Simulation summary

Compound  Symmetry  experimental value  Method  Remark  ΔEf [eV/atom]
hafnium molybdenum nitride (HfMoN)  No. 129  -  PBEsol  -  -1.3
MgCu2-type BaPt2  -  -  PBEsol  -  -0.8
Bi2O2S  P-3m1  -  TM  -  -1.1
barium strontium sulfide (Ba2SrS3)  No. 164  -  r²SCAN  -  -2.4
HfZr3Au2  P4mm  -  PBEsol  -  -0.4
Gd2S3-type Sc2O3  Pnma  Sc2O3 (C-type (bcc), Ia-3): formation enthalpy = -1909 kJ/mol (298.15 K)  HSE06  -  -3.6
Fe2CoGe  P4/mmm  -  RPA@PBEsol  doubtful: it includes the strain energy of another functional's geometry  -0.1
Au4In7Pd intermetallic  No. 215  -  SevenNet-0 (machine-learned potential)  -  -0.2